| Crystal | Space group | Case | Theory | Remark | Result |
|---|---|---|---|---|---|
| NbCo2B2 | Cmc21 | (010) surface, 19.0 Å film | r2SCAN meta-GGA | - | WF 4.41 eV |
| AgCu4Al3 | P3m1 | - | BEEF-vdW | - | near-Fermi-level density of states (DOS, window half-width ≈ 0.2 eV) 0.284 states/eV per atom |
| (100) Co2PtNi3Al6 surface | P2/m | 12.2 Å thick film | r²SCAN+rVV10 | doubtful: it includes the strain energy of another functional's geometry | surface formation energy 2.21 J m⁻² |
| Y4Au4SiGe3 | Cm | - | r2SCAN meta-GGA | - | G_Hill 46.51 GPa; Young's modulus (Voigt–Reuss–Hill average) 120.4 GPa; enthalpy of mixing ΔH_mix from the P63mc end members YAuSi and YAuGe 3.501 meV per atom; polycrystalline Poisson's ratio ν (Hill average) 0.294; polycrystalline longitudinal elastic wave velocity vl 4.157 km/s; aggregate shear-wave velocity VS 2.244 km/s |
| LaCo2SiP | I4mm | - | DFT-LDA | doubtful: it includes the strain energy of another functional's geometry | E_f -0.89 eV per atom |
| Mo4SSe6Te | Pm | - | DFT-LDA | - | theoretical largest energy gap near the Fermi level 0.659 eV; theoretical highest occupied to lowest unoccupied eigenvalue gap 0.659 eV |
| L12 FePt3 | Pm-3m | Sc substituting for Fe, 1 in 8 | r²SCAN+rVV10 | not the ground state; doubtful: it includes the strain energy of another functional's geometry | substitution energy -3.28 eV |
| SrAu11Cu | P-1 | neutral H at an interstitial site (H_i), 26-atom simulation cell | HSE06 hybrid DFT | - | near-Fermi-level density of states (DOS, window half-width ≈ 0.4 eV) 0.215 states/eV per atom |
| YFePd6 | P4/mmm | substitutional La impurity at the Y site (LaY), substitution level 1/4 | r2SCAN meta-GGA | - | cell length a 4.019 Å; lattice constant c 7.917 Å; average of the 12 shortest interatomic distances from the doping site 2.932 Å; per-atom volume change ΔV/V0 1.120 % |
| MnFe2Co2 | P3m1 | substitutional Ga impurity at the Fe site (GaFe) (next to 9 Fe and 3 Mn), 25% Ga-doped | rev-vdW-DF2 | - | near-Fermi-level density of states (DOS, window half-width ≈ 0.4 eV) 1.533 states/eV per atom; spin polarization near EF -25.84 %; total spin moment per cell 18.68 μB; largest on-site spin moment 2.925 μB |
| CaCu2O3 | Pmmn | substitutional Cr impurity at the Ca site (CrCa), substitution level 1/8 | r2SCAN meta-GGA | doubtful: the cells may be in different spin or electronic states, so their differences needn't come from the stated change | near-Fermi-level density of states (DOS, window half-width ≈ 0.4 eV) 0.265 states/eV per atom |
| Ca3IrAl3Si2 | - | thin (10-10)-oriented layer, ~12 Å thick, indexed on the ordered crystal's axes, outermost Ca replaced by Ba | HSEsol+SOC | - | theoretical Eg 0.00 eV |
| Y2PdCuAl4 | Amm2 | Zn substituting for Al (12-fold site), 1 in 16 | MACE-MPA-0 (machine-learned potential) | - | substitution energy 0.26 eV |
| Hf4MnRh3 | P4/mmm | Co substituting for Rh (next to 8 Hf and 6 Rh), 1 in 12 | BEEF-vdW | - | near-Fermi-level density of states (DOS, window half-width ≈ 0.4 eV) 0.677 states/eV per atom; spin polarization near EF -0.05 %; largest on-site spin moment 0.997 μB |
| InGa7Sb8 | Pmm2 | Hg substituting for Ga (site 1 of 5), 1 in 14 | r2SCAN meta-GGA | - | theoretical highest occupied to lowest unoccupied eigenvalue gap 0.000 eV |
| Co5NiB2 | C2 | - | r2SCAN meta-GGA | - | atomic volume 9.2 Å³/atom |
| KTiPSe5 | C2/m | (110) surface, 13.5 Å film | r2SCAN meta-GGA | - | surface formation energy 0.32 J m⁻² |
| GeSi11 | C222 | substitutional Sn impurity at the Ge site (SnGe), substitution level 1/4 | r²SCAN+rVV10 | doubtful: it includes the strain energy of another functional's geometry | substitution energy 0.54 eV |
| Ti2VCN2 | I4/mmm | neutral N-on-C antisite (N_C), 30-atom simulation cell | r2SCAN meta-GGA | - | near-Fermi-level density of states (DOS, window half-width ≈ 0.4 eV) 0.428 states/eV per atom |
| Na2LiTaS4 | P-42m | Mo substituting for Ta, 1 in 4 | DSH | doubtful | theoretical largest energy gap near the Fermi level 3.684 eV |
| CsCl-type PdAl | - | substitutional Pt impurity at the Al site (PtAl), 12.5% Pt-doped | SCAN | - | near-Fermi-level density of states (DOS, window half-width ≈ 0.4 eV) 0.344 states/eV per atom |
| Ca2RuNiGe2 | P-4m2 | neutral Ge-on-Ru antisite (GeRu), 24-atom supercell, elemental reference states | r²SCAN+rVV10 | - | formation energy 0.65 eV |
| Hf2NbZr3GeSi2 | Amm2 | - | HSE06 hybrid DFT | - | atomic volume 19.0 Å³/atom |
| BaGe2As2 | P42mc | - | r²SCAN+rVV10 | - | theoretical largest energy gap near the Fermi level 0.394 eV; theoretical highest occupied to lowest unoccupied eigenvalue gap 0.394 eV |